At the r²SCAN level, a (310) slab of carbon (space group Fd-3m) (18.0 Å slab, relaxed in the 1×1 cell, a cut that shares one atomic plane's atoms between the two sides) (remark: may be a surface state) shows an energy to raise an electron from the highest filled state to the vacuum level of 5.44 eV.